First-principles data

| Formula | Symmetry | Case | Functional | Remark | Result |
|---|---|---|---|---|---|
| interstitial Cu atom in OSG (SiCOH) with two methyl groups per three Si atoms | - | Fermi level in the centre of the gap | PBEsol on r²SCAN geometries | not checked against measurements; the glass is a bond-switching model | energetically favored charge state 1 e |
| Ge (germanium) | Fd$\bar{3}$m, No. 227 | interstitial lithium atom at a 30° Shockley partial dislocation, Burgers vector 1/6⟨112⟩, line along ⟨110⟩, glide plane (111), core structure: glide set, with its core atoms paired along the line, one defect per 16.1 Å of line | HSE06 on r²SCAN geometries | not checked against measurements; an electronic state is unsure | most stable charge state at the dislocation core with the Fermi level at mid-gap 1 e; most stable charge state in the bulk with the Fermi level at mid-gap 1 e |
| an extra Ru atom in amorphous SiOₓ with x = 1.5 | - | Fermi level at mid-gap | DD-PBE0 on r²SCAN geometries | not checked against measurements; the glass is a bond-switching model | energetically favored charge state 0.00 e |
| copper interstitial in amorphous SnO$_2$ | - | Fermi level in the centre of the gap | r²SCAN | not checked against measurements; a learned potential made the glass | energetically favored charge state 2 e |
| an extra Cd atom in amorphous SiO2 | - | Fermi level at mid-gap | r²SCAN+rVV10 on r²SCAN geometries | not checked against measurements; a learned potential made the glass; no lower charge was tried | energetically favored charge state 0.00 e |
| Si (elemental silicon) | Fd$\bar{3}$m, No. 227 | interstitial fluorine atom at a 30° Shockley partial dislocation, Burgers vector 1/6⟨112⟩, line along ⟨110⟩, glide plane (111), core structure: glide set, with its core atoms paired along the line, one defect per 15.4 Å of line | HSE06 on r²SCAN geometries | not checked against measurements | most stable charge state at the dislocation core with the Fermi level at mid-gap -1 e; most stable charge state in the bulk with the Fermi level at mid-gap 1 e; charge transition level ε(+1/-1) at the dislocation core, relative to the bulk VBM 0.57 eV; (+1/-1) transition level above the bulk valence band maximum for the defect in bulk material 0.83 eV |
| single Ca interstitial in amorphous sp² BN | - | Fermi level in the centre of the gap | r²SCAN | not checked against measurements; the glass is a bond-switching model; no lower charge was tried; the guest binds to a flaw of the glass in some cells | energetically favored charge state 0.00 e |
| interstitial In in a-SiCN:H with 39 at.% H | - | Fermi level in the centre of the gap | r²SCAN | not checked against measurements; the glass is a bond-switching model | energetically favored charge state 1 e |
| one Mo atom inserted into a silicon-rich a-SiN:H network containing 13% hydrogen | - | Fermi level in the centre of the gap | r²SCAN | not checked against measurements; the glass is a bond-switching model; no lower charge was tried | energetically favored charge state 0.00 e |
| lithium interstitial in amorphous Si$_2$N$_2$O | - | Fermi level in the centre of the gap | HSE06 on r²SCAN geometries | not checked against measurements; a learned potential made the glass; the guest binds to a flaw of the glass in some cells | energetically favored charge state 1 e |
| bismuth interstitial in amorphous Al$_2$O$_3$ | - | Fermi level in the centre of the gap | HSE06 on r²SCAN geometries | not checked against measurements; a learned potential made the glass | energetically favored charge state 1 e |
| magnesium interstitial in amorphous MgAl$_2$O$_4$ | - | Fermi level in the centre of the gap | r²SCAN | not checked against measurements; a learned potential made the glass | energetically favored charge state 2 e |
| interstitial Ag impurity in a-Si:H with hydrogen concentration of 10 at.% | - | Fermi level in the centre of the gap | r²SCAN | not checked against measurements; a learned potential made the glass; no lower charge was tried | energetically favored charge state -1 e |
| an extra Cu atom in amorphous WO3 | - | Fermi level at mid-gap | r²SCAN+rVV10 on r²SCAN geometries | not checked against measurements; a learned potential made the glass | energetically favored charge state 2 e |
| extra lanthanum atom in CH$_2$-bridged organosilicate glass (SiCOH) with a CH$_2$ bridge fraction of 0.25 | - | Fermi level in the centre of the gap | DD-PBE0 on r²SCAN geometries | not checked against measurements; the glass is a bond-switching model | energetically favored charge state 1 e |
| interstitial Mo atom in OSG (SiCOH) with two methyl groups per three Si atoms | - | Fermi level in the centre of the gap | HSE06 on r²SCAN geometries | not checked against measurements; the glass is a bond-switching model; a higher charge may be more stable | energetically favored charge state 1 e |
| single Ru interstitial in amorphous sp² BN | - | Fermi level in the centre of the gap | r²SCAN+rVV10 on r²SCAN geometries | not checked against measurements; the glass is a bond-switching model | energetically favored charge state 0.00 e |
| SiC (carborundum) | P6$_3$mc, No. 186 | substitutional P on the Si site at the Si-core 90° Shockley partial in the basal plane, 4H polytype, Burgers vector 1/3⟨1-100⟩, line along ⟨11-20⟩, glide plane (0001), core structure: glide set, with the double-period reconstruction, one defect per 12.3 Å of line | HSE06 on r²SCAN geometries | not checked against measurements | most stable charge state at the dislocation core with the Fermi level at mid-gap 1 e; most stable charge state in the bulk with the Fermi level at mid-gap 1 e; charge transition level ε(+1/0) at the dislocation core, relative to the bulk VBM 2.79 eV |
| zinc interstitial in amorphous Ta$_2$O$_5$ | - | Fermi level in the centre of the gap | r²SCAN | not checked against measurements; a learned potential made the glass | energetically favored charge state 2 e |
| interstitial Be in a-SiCN:H with 39 at.% H | - | Fermi level in the centre of the gap | DD-PBE0 on r²SCAN geometries | not checked against measurements; the glass is a bond-switching model; no lower charge was tried | energetically favored charge state 0.00 e |
| molybdenum interstitial in amorphous GeSe$_2$ | - | Fermi level in the centre of the gap | r²SCAN+rVV10 on r²SCAN geometries | not checked against measurements; a learned potential made the glass; no lower charge was tried; the guest binds to a flaw of the glass in some cells | energetically favored charge state 0.00 e |
| copper interstitial in amorphous Zn$_2$SiO$_4$ | - | Fermi level in the centre of the gap | DD-PBE0 on r²SCAN geometries | not checked against measurements; a learned potential made the glass | energetically favored charge state 2 e |
| GaN | P63mc | interstitial F at the threading edge (a-type) dislocation, Burgers vector 1/3⟨11-20⟩, line along [0001], glide plane (1-100), core structure: 5/7 ring, one defect per 10.4 Å of line | HSE06 on r²SCAN geometries | not checked against measurements | ground-state charge of the core-segregated defect, Fermi level 51% of the gap above the valence band edge 1 e; thermodynamically stable defect charge state in bulk, E$_F$ at 51% of the band gap above the VBM -1 e; charge transition level ε(+1/0) at the dislocation core, relative to the bulk VBM 2.38 eV; charge transition level ε(0/-2) at the dislocation core, relative to the bulk VBM 2.42 eV; (+3/+2) transition level above the bulk valence band maximum for the defect in bulk material 0.51 eV; (+2/-1) transition level above the bulk valence band maximum for the defect in bulk material 0.94 eV |
| an extra Ir atom in hydrogenated amorphous silicon carbonitride (SiCN:H) with 39% H | - | Fermi level at mid-gap | r²SCAN | not checked against measurements; the glass is a bond-switching model | energetically favored charge state 0.00 e |
| interstitial Li in a-C:H (36 at.% H) | - | Fermi level in the centre of the gap | PBEsol on r²SCAN geometries | not checked against measurements; the glass is a bond-switching model; no lower charge was tried; charge or spin leaves the guest in some cells | energetically favored charge state 0.00 e |
| one Ca interstitial in carbon-doped oxide (SiCOH) with a methyl-to-Si ratio of 1/3 | - | Fermi level in the centre of the gap | HSE06 on r²SCAN geometries | not checked against measurements; the glass is a bond-switching model | energetically favored charge state 2 e |
| an extra Tl atom in amorphous InGaZnO4 | - | Fermi level at mid-gap | PBEsol on r²SCAN geometries | not checked against measurements; a learned potential made the glass; the cell was lower at charge +2, which isn't counted; charge or spin leaves the guest in some cells; this method may prefer other sites | energetically favored charge state 1 e |
| copper interstitial in amorphous AlN | - | Fermi level in the centre of the gap | r²SCAN | not checked against measurements; a learned potential made the glass | energetically favored charge state 1 e |
| ruthenium interstitial in amorphous Si$_4$O$_5$N$_2$ | - | Fermi level in the centre of the gap | r²SCAN | not checked against measurements; a learned potential made the glass | energetically favored charge state 0.00 e |
| an extra Li atom in amorphous La2O3 | - | Fermi level at mid-gap | DD-PBE0 on r²SCAN geometries | not checked against measurements; a learned potential made the glass | energetically favored charge state 1 e |
| added Na atom in a-SiN:H (H content 20 at.%) | - | Fermi level in the centre of the gap | r²SCAN+rVV10 on r²SCAN geometries | not checked against measurements; the glass is a bond-switching model; the guest binds to a flaw of the glass in some cells | energetically favored charge state 1 e |
| one Na interstitial in carbon-doped oxide (SiCOH) with a methyl-to-Si ratio of 1/3 | - | Fermi level in the centre of the gap | HSE06 on r²SCAN geometries | not checked against measurements; the glass is a bond-switching model | energetically favored charge state 1 e |